LuMnNiGe2 (I-4m2) by SevenNet-0 (machine-learned potential) => largest normal-mode wavenumber at the simulation cell's Brillouin-zone center 264.4 cm⁻¹, alloy formation enthalpy from the I4/mmm parent compounds LuMn2Ge2 and LuNi2Ge2 4.289 meV/atom
cadmium selenide (P3_221, trigonal), with the lattice vectors of HgSe by HSE06+D3 => largest normal-mode wavenumber at the simulation cell's Brillouin-zone center 179.1 cm⁻¹
SbAlO3 (R3m, rhombohedral) by r2SCAN => largest normal-mode wavenumber at the simulation cell's Brillouin-zone center 768.3 cm⁻¹
MgPd2O3 (Immm, orthorhombic) by PET-OMat-S (machine-learned potential) => largest normal-mode wavenumber at the simulation cell's Brillouin-zone center 408.2 cm⁻¹
iron tetrafluoride (Cmmm, orthorhombic) by rVV10 (remark: not the ground state) => largest normal-mode wavenumber at the simulation cell's Brillouin-zone center 749.7 cm⁻¹
Mg2PbSe2S (C2/m, monoclinic) by HSE06 => largest normal-mode wavenumber at the simulation cell's Brillouin-zone center 311.9 cm⁻¹, alloy formation enthalpy from the P-3m1 parent compounds Mg2PbS3 and Mg2PbSe3 4.112 meV/atom
ordered Na0.25Li0.75CuS (C2/m, monoclinic) by HSE12s (remark: doubtful: this method may have relaxed the cell to another structure than the given one) => largest normal-mode wavenumber at the simulation cell's Brillouin-zone center 367.1 cm⁻¹, alloy formation enthalpy from the P63/mmc parent compounds NaCuS and LiCuS 2.911 meV/atom
ordered Rb0.5Na0.5Br (P4/nmm, tetragonal) by PET-MAD-S 1.6 (machine-learned potential) => largest normal-mode wavenumber at the simulation cell's Brillouin-zone center 215.4 cm⁻¹
BaSrN6Cl2 (Pm) by r2SCAN => largest normal-mode wavenumber at the simulation cell's Brillouin-zone center 2156 cm⁻¹, alloy formation enthalpy from the P21/m parent compounds BaN3Cl and SrN3Cl 6.218 meV/atom
Ta5W (P2/m) by EAM (force field) => largest normal-mode wavenumber at the simulation cell's Brillouin-zone center 182.4 cm⁻¹
Na3AgCl3Br (Pm-3m, cubic) by AM05 => largest normal-mode wavenumber at the simulation cell's Brillouin-zone center 191.3 cm⁻¹, alloy formation enthalpy from the Pm-3m parent compounds Na4Cl3Br and Ag4Cl3Br 15.91 meV/atom
ScInO2ClBr (Pmm2, orthorhombic) by r²SCAN+D3(BJ) => largest normal-mode wavenumber at the simulation cell's Brillouin-zone center 622.2 cm⁻¹, alloy formation enthalpy from the Pmm2 parent compounds Sc2O2ClBr and In2O2ClBr 35.93 meV/atom